We ran LAK on r²SCAN geometries on an O atom (bonded to 1 In, 1 Ga and 1 Zn; 3.06 Å from the defect) at an O vacancy (charge +2; the missing O was bonded to 1 In and 2 Zn; nearest metals Zn at 2.6 Å, Zn at 2.7 Å, In at 3.1 Å, Zn at 3.5 Å and Ga at 3.6 Å) in InGaZnO4 (amorphous, quench rate = 270 K/ps) (remark: such values missed their lab check; a learned potential made the glass; includes a lasting rearrangement of the glass) and found that its ¹⁷O quadrupolar coupling constant C_Q is 5.65 MHz.
We ran HSE06 on r²SCAN geometries on an O atom (neighbours Ga at 1.84 Å (which has 4 O), Ga at 1.85 Å (4 O), In at 2.39 Å (4 O); 3.16 Å from the defect) at an O vacancy holding one H (charge -1; as H on metal; the missing O was bonded to 3 In; nearest metals In at 1.6 Å, In at 2.1 Å, Ga at 3.1 Å, In at 3.5 Å and In at 3.6 Å) in a-In-Ga-O (cation ratio In:Ga = 1:1) (remark: such values missed their lab check; a learned potential made the glass; it may ionize in a larger cell; metals trap two of the electrons, and in HSE06 such forms are almost never as stable as charge +1) and found that its ¹⁷O quadrupolar coupling constant C_Q is 5.29 MHz and its asymmetry parameter η of the electric field gradient tensor is 0.30.
We ran HSE06 on r²SCAN geometries on an O atom (bonded to 4 In; 3.06 Å from the defect) at interstitial H (charge +1; as a hydroxyl; nearest metals In at 2.5 Å, In at 2.6 Å, In at 2.6 Å, In at 2.9 Å and In at 3.1 Å) in amorphous 10:1:1 indium-gallium-zinc oxide (remark: such values missed their lab check; a learned potential made the glass) and found that its ¹⁷O quadrupolar coupling constant C_Q is 1.50 MHz.
When an O atom (bonded to 3 In and 1 Zn at 2.04 to 2.11 Å) in amorphous 2:1:1 indium-gallium-zinc oxide (defect-free, melt-quenched sample 7) is calculated with r²SCAN with semicore states (remark: such values missed their lab check; a learned potential made the glass), the ¹⁷O quadrupolar coupling constant C_Q is -3.08 MHz.
When an O atom (bonded to 4 In; 2.87 Å from the defect) at an O vacancy holding two H (charge +2; as one H on metal and a hydroxyl; the missing O was bonded to 3 In and 1 Ga; nearest metals Ga at 1.8 Å, In at 2.3 Å, In at 2.3 Å, In at 2.3 Å and In at 3.5 Å) in amorphous 5:1:3 indium-gallium-zinc oxide is calculated with r²SCAN (remark: such values missed their lab check; a learned potential made the glass), the ¹⁷O quadrupolar coupling constant C_Q is 2.24 MHz and the asymmetry parameter η of the electric field gradient tensor is 0.88.
When an O atom (bonded to 1 In and 2 Ga; 3.02 Å from the defect) at an O vacancy holding one H (charge +1; as H on metal; the missing O was bonded to 2 In, 1 Ga and 1 Zn; nearest metals Ga at 1.7 Å, In at 2.1 Å, In at 2.6 Å, Zn at 2.6 Å and Ga at 3.7 Å) in amorphous In-Ga-Zn oxide (In:Ga:Zn = 1:3:2) is calculated with LAK on r²SCAN geometries (remark: such values missed their lab check; a learned potential made the glass), the ¹⁷O quadrupolar coupling constant C_Q is 3.69 MHz.
We ran LAK on r²SCAN geometries on an O atom (bonded to 1 In and 2 Ga at 1.84 to 2.13 Å) in amorphous 4:2:3 indium-gallium-zinc oxide (defect-free, melt-quenched sample 6) (remark: such values missed their lab check; a learned potential made the glass) and found that its ¹⁷O quadrupolar coupling constant C_Q is 5.56 MHz.
When an O atom (bonded to 1 Ga and 3 Zn; 3.41 Å from the defect) at an O vacancy (charge 0; the missing O was bonded to 1 Ga and 3 Zn; nearest metals Zn at 1.4 Å, Zn at 1.6 Å, Zn at 2.0 Å, Ga at 2.5 Å and Zn at 2.9 Å) in amorphous 1:3:6 indium-gallium-zinc oxide is calculated with r²SCAN (remark: such values missed their lab check; a learned potential made the glass), the ¹⁷O quadrupolar coupling constant C_Q is -2.17 MHz and the asymmetry parameter η of the electric field gradient tensor is 0.66.
When an O atom (bonded to 2 In, 1 Ga and 1 Zn; to 2 In and 1 Ga without the defect; 4.00 Å from the defect) at interstitial H (charge -1; as H on metal; nearest metals In at 1.8 Å, In at 2.1 Å, Zn at 2.6 Å, Ga at 3.1 Å and In at 3.2 Å) in amorphous 3:1:2 indium-gallium-zinc oxide is calculated with LAK on r²SCAN geometries (remark: such values missed their lab check; a learned potential made the glass; usually not the lowest form at this charge), the ¹⁷O quadrupolar coupling constant C_Q is 4.17 MHz.